With RPBE on rescaled r2SCAN geometries, we obtain for (111) cleavage with Pb replacing Rh atoms at the fracture plane in rhodium [Fm3̄m] (1 Pb per 4 primitive in-plane unit cells (planar density 4.0 × 10¹⁴ cm⁻²), electrically neutral cell, fracture plane between layers initially 2.19 Å apart) (remark: not checked against measurements; may be of another magnetic state) a relaxed W_sep (total for the two surfaces) of 2.33 J m-2.

With PBEsol on rescaled r2SCAN geometries, we obtain for cleavage through a sheet of Ag on Ru sites in the (0001) plane of Ru [P63/mmc] (3.95 Ag per nm² or 1 per 4 primitive cells of the plane, neutral cell, cut between atomic planes 2.13 Å apart) (remark: not checked against measurements) a relaxed W_sep (total for the two surfaces) of 5.01 J m-2.

With r²SCAN, we obtain for (111) cleavage with Ti replacing Ir atoms at the fracture plane in iridium [Fm3̄m] (1 Ti per 4 primitive in-plane unit cells (planar density 3.91 × 10¹⁴ cm⁻²), electrically neutral cell, fracture plane between layers initially 2.22 Å apart) (remark: not checked against measurements) a relaxed W_sep (total for the two surfaces) of 5.31 J m-2.

With RPBE on rescaled r2SCAN geometries, we obtain for (100) cleavage with Ir replacing Mo atoms at the fracture plane in molybdenum [Im3̄m] (1 Ir per 4 primitive in-plane unit cells (planar density 2.52 × 10¹⁴ cm⁻²), electrically neutral cell, fracture plane between layers initially 1.58 Å apart) (remark: not checked against measurements; may be of another magnetic state) a relaxed W_sep (total for the two surfaces) of 5.35 J m-2.